First-principles data

Within r2SCAN, alpha-rhombohedral B (+1.6% uniaxial strain parallel to [11-20]) is found to have a conduction-band effective mass of 0.63 m_e. Measurements on unstrained B (β-rhombohedral, R-3m) find an electron mass of 4.5 m_e.
Within HSE06, Ga6AlPSb6 in Imm2 (-3% biaxial strain in the (001) plane, other dimensions held) is found to have a conduction-band effective mass of 0.26 m_e.